{"compound": "orthorhombic NiAl", "space_group": "No. 63", "method": "PBEsol", "density of states N(E) averaged over approximately E_F ± 0.2 eV [states/eV per atom]": 0.420, "average electron speed at the Fermi level [10⁵ m/s]": 6.134}
{"compound": "rhombohedral Sr2PdCu", "space_group": "No. 160", "method": "MS0", "density of states N(E) averaged over approximately E_F ± 0.2 eV [states/eV per atom]": 0.655, "average electron speed at the Fermi level [10⁵ m/s]": 4.858}
{"compound": "TiW2C2", "space_group": "Immm", "method": "r2SCAN", "density of states N(E) averaged over approximately E_F ± 0.2 eV [states/eV per atom]": 0.400, "directionally averaged bare plasma frequency [eV]": 4.812, "direction-averaged ρλ [10⁻¹⁶ Ω m²]": 11.56}
{"compound": "hexagonal CuAl", "space_group": "No. 191", "method": "WC", "density of states N(E) averaged over approximately E_F ± 0.2 eV [states/eV per atom]": 0.287}
{"compound": "tetragonal Ag2Cu", "space_group": "No. 139", "method": "LDA", "density of states N(E) averaged over approximately E_F ± 0.2 eV [states/eV per atom]": 0.269, "average electron speed at the Fermi level [10⁵ m/s]": 10.79}
{"compound": "orthorhombic Ag2PbTe3", "space_group": "No. 44", "method": "PBEsol", "density of states N(E) averaged over approximately E_F ± 0.2 eV [states/eV per atom]": 0.406, "Hill shear modulus [GPa]": 9.86, "isotropic Young's modulus in the Voigt–Reuss–Hill (VRH) scheme [GPa]": 27.48, "VRH Poisson's ratio": 0.394, "aggregate compressional wave velocity V_P [km/s]": 2.901, "polycrystalline shear wave velocity [km/s]": 1.215}
{"compound": "orthorhombic HfSn2", "space_group": "No. 63", "system": "-2.25% biaxial strain in the (001) plane, other dimensions held", "method": "PBEsol", "density of states N(E) averaged over approximately E_F ± 0.2 eV [states/eV per atom]": 0.351, "total energy per atom referenced to zero strain [meV atom⁻¹]": 14.88, "average in-plane stress (σ_xx + σ_yy)/2 (tensile > 0) [GPa]": -5.136}
{"compound": "trigonal Mo4Si2CN", "space_group": "No. 164", "method": "r2SCAN", "density of states N(E) averaged over approximately E_F ± 0.2 eV [states/eV per atom]": 0.797}
{"compound": "tetragonal Sr2Cu", "space_group": "No. 140", "system": "on the lattice of Sr2Au", "method": "OFR2", "density of states N(E) averaged over approximately E_F ± 0.2 eV [states/eV per atom]": 0.840}
{"compound": "ScAgSn", "space_group": "P63mc", "method": "HSE06", "density of states N(E) averaged over approximately E_F ± 0.2 eV [states/eV per atom]": 0.144}
{"compound": "tetragonal Ti2CuGe", "space_group": "No. 123", "method": "PBEsol", "density of states N(E) averaged over approximately E_F ± 0.2 eV [states/eV per atom]": 0.996, "average electron speed at the Fermi level [10⁵ m/s]": 2.653}
{"compound": "tetragonal LaAuGa6", "space_group": "No. 123", "system": "at 20 GPa", "method": "HSE06", "density of states N(E) averaged over approximately E_F ± 0.2 eV [states/eV per atom]": 0.164}
{"compound": "cubic NiCu3", "space_group": "No. 221", "system": "on the lattice of PtCu3", "method": "r2SCAN", "density of states N(E) averaged over approximately E_F ± 0.2 eV [states/eV per atom]": 0.667, "average electron speed at the Fermi level [10⁵ m/s]": 3.952, "highest spin moment of any atom [Bohr magnetons]": 0.000, "directionally averaged bare plasma frequency [eV]": 5.662, "direction-averaged ρλ [10⁻¹⁶ Ω m²]": 8.469}
{"compound": "rhombohedral Ba2AgCuAl6", "space_group": "No. 166", "method": "r2SCAN", "density of states N(E) averaged over approximately E_F ± 0.2 eV [states/eV per atom]": 0.319}
{"compound": "FeCd2Ag", "space_group": "P4/mmm", "system": "+2% biaxial strain in the (001) plane", "method": "PBEsol", "density of states N(E) averaged over approximately E_F ± 0.2 eV [states/eV per atom]": 0.580, "average electron speed at the Fermi level [10⁵ m/s]": 5.127, "spin polarisation near the Fermi level [%]": -43.87, "highest spin moment of any atom [Bohr magnetons]": 2.651, "total energy per atom referenced to zero strain [meV atom⁻¹]": 1.824, "average in-plane stress (σ_xx + σ_yy)/2 (tensile > 0) [GPa]": 0.993}
{"compound": "tetragonal YCuGa2Al4", "space_group": "No. 123", "method": "PBEsol", "density of states N(E) averaged over approximately E_F ± 0.2 eV [states/eV per atom]": 0.294}
{"compound": "Fe6SbSi", "space_group": "P4/mmm", "method": "PBEsol", "density of states N(E) averaged over approximately E_F ± 0.2 eV [states/eV per atom]": 0.759, "spin polarisation near the Fermi level [%]": -15.65, "Hill shear modulus [GPa]": 76.80, "isotropic Young's modulus in the Voigt–Reuss–Hill (VRH) scheme [GPa]": 205.3, "elastic constant C11 [GPa]": 361.9, "elastic constant C12 [GPa]": 96.65}
{"compound": "tetragonal NbRu5Si4", "space_group": "No. 123", "method": "LDA", "density of states N(E) averaged over approximately E_F ± 0.2 eV [states/eV per atom]": 0.399}
{"compound": "orthorhombic YRu2RhB2", "space_group": "No. 65", "method": "r2SCAN", "density of states N(E) averaged over approximately E_F ± 0.2 eV [states/eV per atom]": 0.507, "directionally averaged bare plasma frequency [eV]": 4.413, "direction-averaged ρλ [10⁻¹⁶ Ω m²]": 11.71}
{"compound": "HfTaMo2", "space_group": "P4/mmm", "method": "r2SCAN", "density of states N(E) averaged over approximately E_F ± 0.2 eV [states/eV per atom]": 1.209, "average electron speed at the Fermi level [10⁵ m/s]": 4.644, "directionally averaged bare plasma frequency [eV]": 7.496, "basal-plane Drude plasma energy ħω_p [eV]": 7.574, "Drude plasma energy ħω_p along the c axis [eV]": 7.338, "direction-averaged ρλ [10⁻¹⁶ Ω m²]": 5.317}
{"compound": "orthorhombic MnCrB2", "space_group": "No. 38", "system": "on the lattice of WCrB2", "method": "r2SCAN", "density of states N(E) averaged over approximately E_F ± 0.2 eV [states/eV per atom]": 0.426, "average electron speed at the Fermi level [10⁵ m/s]": 2.286, "spin polarisation near the Fermi level [%]": 44.01, "highest spin moment of any atom [Bohr magnetons]": 3.035}
{"compound": "Ni2STe", "space_group": "P-4m2", "system": "on the lattice of Cu2STe", "method": "r2SCAN", "density of states N(E) averaged over approximately E_F ± 0.2 eV [states/eV per atom]": 1.180, "average electron speed at the Fermi level [10⁵ m/s]": 3.493}
{"compound": "orthorhombic FePt2", "space_group": "No. 71", "method": "HSE12s", "remark": "doubtful: it relaxed to a cell whose proportions differ from the given one's by over 8%", "density of states N(E) averaged over approximately E_F ± 0.2 eV [states/eV per atom]": 0.297, "spin polarisation near the Fermi level [%]": -22.41, "highest spin moment of any atom [Bohr magnetons]": 3.871}
{"compound": "Pt5AlSn", "space_group": "P4/mmm", "method": "r2SCAN", "density of states N(E) averaged over approximately E_F ± 0.2 eV [states/eV per atom]": 0.428}
{"compound": "YTaB4", "space_group": "P6/mmm", "system": "on the lattice of YVB4", "method": "PBEsol", "density of states N(E) averaged over approximately E_F ± 0.2 eV [states/eV per atom]": 0.137, "directionally averaged bare plasma frequency [eV]": 4.693, "basal-plane Drude plasma energy ħω_p [eV]": 5.126, "Drude plasma energy ħω_p along the c axis [eV]": 3.675, "direction-averaged ρλ [10⁻¹⁶ Ω m²]": 17.94, "ρ_0λ within the basal plane [10⁻¹⁶ Ω m²]": 15.07}
{"compound": "tetragonal MgCo2B2", "space_group": "No. 139", "method": "TM", "density of states N(E) averaged over approximately E_F ± 0.2 eV [states/eV per atom]": 0.288}
{"compound": "monoclinic TiNbS3Se", "space_group": "No. 8", "method": "rVV10", "density of states N(E) averaged over approximately E_F ± 0.2 eV [states/eV per atom]": 0.491}
{"compound": "tetragonal Sr2Cd2SiGe", "space_group": "No. 99", "method": "LDA", "density of states N(E) averaged over approximately E_F ± 0.2 eV [states/eV per atom]": 0.216}
{"compound": "hexagonal La2Zn2I", "space_group": "No. 187", "method": "PBEsol", "density of states N(E) averaged over approximately E_F ± 0.2 eV [states/eV per atom]": 0.844, "Hill shear modulus [GPa]": 31.29, "isotropic Young's modulus in the Voigt–Reuss–Hill (VRH) scheme [GPa]": 78.23, "elastic constant C11 [GPa]": 98.82, "elastic constant C12 [GPa]": 31.36, "elastic constant C13 [GPa]": 35.83}
{"compound": "SrMgPdGe2", "space_group": "I-4m2", "system": "+3% shear strain between [100] and [001]", "method": "SCAN", "density of states N(E) averaged over approximately E_F ± 0.2 eV [states/eV per atom]": 0.321}
{"compound": "tetragonal CsZn4BiAs2", "space_group": "No. 123", "system": "at 2 GPa", "method": "HISS+SOC", "density of states N(E) averaged over approximately E_F ± 0.2 eV [states/eV per atom]": 0.037}
{"compound": "tetragonal Hf2MoPd", "space_group": "No. 123", "method": "LDA", "density of states N(E) averaged over approximately E_F ± 0.2 eV [states/eV per atom]": 0.623, "average electron speed at the Fermi level [10⁵ m/s]": 4.053}